Cr3Cu (space group P6_3/mmc) by GGA-PBEsol → crystallographic density D_x 8.028 g cm⁻³, ⟨d_NN⟩ 2.428 Å, lattice parameter a 5.078 Å, unit-cell edge length c 4.066 Å, Cu-site bond length averaged over the 14 nearest neighbours 2.695 Å
HfPtS6Sn (space group P-31m) by rSCAN (remark: doubtful: it includes the strain energy of another functional's geometry) → ΔE vs. P312 order -39.54 meV per atom
NbTaZr (space group P3m1) by GGA-PBEsol → crystallographic density D_x 10.71 g cm⁻³, ⟨d_NN⟩ 2.846 Å, lattice parameter a 4.704 Å, unit-cell edge length c 2.955 Å, Zr-site bond length averaged over the 14 nearest neighbours 3.090 Å
O6SW (space group Cmmm) by TPSS (remark: doubtful) → average electron effective mass 0.58 m_0